Simulation summary

Formula; Symmetry; Method; Elastic shear modulus [GPa]; E [GPa]
hafnium titanate; P2/c; r²SCAN; 67; 175
potassium tribromide; Pnnm; r2SCAN+rVV10; 2.8; 7.7